Computed values

AlSb in F-43m, Au on Al's site at the Sb core of the 90° Shockley partial, Burgers vector 1/6⟨112⟩, line along ⟨110⟩, glide plane (111), core structure: glide set, with the double-period reconstruction, one defect per 17.5 Å of line | DFT-r2SCAN | nearest-neighbour distance of Au in the bulk, charge state -2 2.67 angstrom | Löwdin partial charge of Au in the bulk for the -2 charge state 0.51 e
Y2Si2O7 in non-crystalline form, reaction Si-O + NH3 → Si-NH2 + H-O of one molecule with one Si-O bond, at one 1.61 Å bond between the attacked Si (bonded to 4 O) and the leaving O (bonded to 1 Si and 2 Y, at 120° and 130° to the bond), selected for its low transition state | rev-vdW-DF2 on r2SCAN+rVV10 geometries (remark: barely checked against measurements; a learned potential made the glass; other bonds change too; probably about 0.2 eV too low, to judge by coupled cluster on molecules; the search is unsure in glasses with a metal; the attacked bond doesn't fully break; a higher saddle may lie on the way) | TS energy (relative to the isolated molecule and bare glass) 0.78 eV